Simulation summary

Formula & Space group & Case & Theory & Remark & Static ε$_{r}$ & experiment \\
\hline
Cu$_{2}$GaBTe$_{4}$ & #82 & -1% uniaxial strain along [100] & r2SCAN & doubtful & 12.6 & - \\
OsSi$_{4}$P$_{4}$ & #1 & - & PBEsol & - & 18.6 & - \\
Ca2GaSbO6 & I4/m & - & PBEsol & - & 27.9 & - \\
pyrite-type magnesium peroxide & - & - & r²SCAN+D3(BJ)-ATM & - & 6.2 & - \\
Mg3AsBr3 & Pm & - & PBEsol & - & 6.7 & - \\
Tl$_{3}$VSe$_{3}$S & #160 & - & r2SCAN & - & 21.7 & - \\
Mg$_{3}$Hf$_{2}$TiIr$_{3}$Al$_{3}$ & #44 & -0.75% biaxial strain in the (001) plane & r2SCAN & - & 34.1 & - \\
Zr$_{2}$Pt$_{2}$GeSn & #160 & on the lattice of Ti2Pt2GeSn & PBEsol & - & 19.2 & - \\
CaSc2TiO6 & R-3 & on the lattice of CaSc2HfO6 & r2SCAN & - & 32.8 & - \\
cadmium indium sulfide & #121 & +3% shear strain between [001] and [100] & r2SCAN & - & 9.0 & unstrained CdIn2S4 (Fd-3m): static permittivity = 17 \\
La$_{2}$Br$_{4}$ICl & #38 & +3.6% shear strain between [010] and [100] & PBEsol & - & 8.8 & - \\
K$_{2}$LiAlH$_{6}$ (potassium lithium aluminum hydride) & #225 & +1.6% biaxial strain in the (001) plane, other dimensions held & PBEsol & - & 9.6 & - \\
Cs2Rb2OIBr & I4mm & - & r²SCAN+D3(BJ)-ATM & - & 7.1 & - \\
AlGaTe3 & Cc & - & PBEsol & doubtful & 13.0 & - \\
Mg$_{2}$AgGaS$_{4}$ (magnesium silver gallium sulfide) & #121 & - & r2SCAN & - & 7.3 & - \\
MgGaAlSeS$_{2}$Te & #1 & -1.6% biaxial strain in the (001) plane & r2SCAN & - & 8.2 & - \\
lithium thioindate & #141 & - & PBEsol & - & 34.4 & - \\
Na$_{2}$In$_{2}$SeTe$_{3}$ & #5 & - & PBEsol & doubtful & 9.5 & - \\
MgPbCdO$_{2}$ICl & #8 & - & PBEsol & - & 15.4 & - \\
Na$_{2}$BeGeSe$_{3}$S & #1 & -0.75% biaxial strain in the (001) plane & r2SCAN & - & 9.2 & - \\
LuMoN$_{3}$ (lutetium molybdenum nitride) & #63 & - & PBEsol & doubtful & 23.5 & - \\
pentalithium aluminate & #10 & - & PBEsol & - & 11.8 & - \\
AsTeF & #186 & - & SOGGA & - & 111.7 & - \\
Na2LaBiS4 & P2/m & +1.5% uniaxial strain along [100] & PBEsol & - & 27.8 & - \\
vacancy-ordered double perovskite Rb2SnCl6 & Fm-3m & -2% uniaxial strain along [001] & r2SCAN & - & 6.3 & - \\
In2P2S2Te5Se & P1 & -0.5% uniaxial strain along [010] & PBEsol & doubtful & 19.4 & - \\
cesium chloride & #194 & - & PBEsol & - & 6.1 & CsCl (Pm-3m): static permittivity = 7.2 (table mostly at 300 K) \\
Cd$_{2}$AlIn$_{3}$O$_{8}$ (cadmium aluminum indium oxide) & #166 & - & r2SCAN & - & 10.5 & - \\
K2Li2SeTe & P4mm & +2.4% uniaxial strain along [110] & r²SCAN+D3(BJ) & - & 8.0 & - \\
β-aluminum titanate & - & +0.75% biaxial strain in the (100) plane & PBEsol & - & 15.5 & - \\
Mg2Cd2Te3S & Cm & - & r2SCAN & - & 8.8 & - \\
Rb$_{2}$AgAlBr$_{6}$ (rubidium silver aluminum bromide) & #225 & - & r2SCAN & - & 10.8 & - \\